First-principles data

HSE12s gives Ir2NiCu2Al5 (Cm) (-3% biaxial strain in the (010) plane) a calculated Eg of 0.00 eV.

HSE06+D3 predicts that xenon difluoride (I4/mmm) (uniaxial [001] strain of +0.75%) has a calculated Eg of 4.79 eV.